DFT results

Within phonons alone in r2SCAN, at 300 K, NiZn2Ga in P63/mmc is found to have a conduction-electron mean free path at 300 K calculated with r2SCAN plus any correction for spin-orbit interaction of 15.3 nm and a r2SCAN electron-phonon resistivity at 300 K, SOC-corrected where applicable of 7.84 μΩ-cm.